Pd3InSi4 in P6/mmm by r²SCAN -> net spin moment 0.00 μB/atom
La4Ti2ReO12 in No. 148 by HSE -> theoretical minimum direct energy gap 2.56 eV, D_calc 7.24 g/cc, decomposition energy ΔE_d (compound minus competing phases) 57 meV per atom
YInHfTe5 in No. 107 by r²SCAN+rVV10 -> net spin moment 0.00 μB/atom
WBi in No. 129 by r²SCAN+rVV10 -> D_calc 13.34 g/cc, decomposition energy ΔE_d (compound minus competing phases) 59 meV per atom, crystal binding energy relative to isolated atoms 5.41 eV atom⁻¹, D(E_F) 0.44 per eV per atom
Ca5Zr3Ge6SiTeO28 in No. 6 by r²SCAN -> net spin moment 0.00 μB/atom
Fe2PdS4 in No. 35 by r²SCAN+rVV10 -> D_calc 4.54 g/cc, decomposition energy ΔE_d (compound minus competing phases) 82 meV per atom, crystal binding energy relative to isolated atoms 4.25 eV atom⁻¹, D(E_F) 0.20 per eV per atom
Ti2VCoZnSi in No. 59 by r²SCAN (remark: the magnetic order is undecided) -> largest atom-resolved magnetic moment 1.65 μB, μ_0M 0.17 T, magnitude of the spin polarization at the Fermi level 25 %, E(lowest non-FM order) − E(FM) 0.0 meV per magnetic atom
FeN in No. 186 by r²SCAN -> largest atom-resolved magnetic moment 3.23 μB, μ_0M 0.00 T, E(lowest non-FM order) − E(FM) -449.9 meV per magnetic atom
Ba2BiCoO5 in No. 4 by r²SCAN+U -> net spin moment 0.00 μB/atom
(11-20) Co2NiGa3 surface in No. 164 by r²SCAN -> surface energy γ 1.49 J m⁻²
NiFeHfO5 in No. 2 by r²SCAN+U -> formation energy per atom -2.13 eV atom⁻¹
ReB2 in No. 166 by r²SCAN -> D_calc 12.66 g/cc, decomposition energy ΔE_d (compound minus competing phases) 22 meV per atom, crystal binding energy relative to isolated atoms 7.08 eV atom⁻¹, D(E_F) 0.17 per eV per atom; vs experimental value: ReB2 (hexagonal, P63/mmc): density = 12.68 g/cm³ (theoretical density)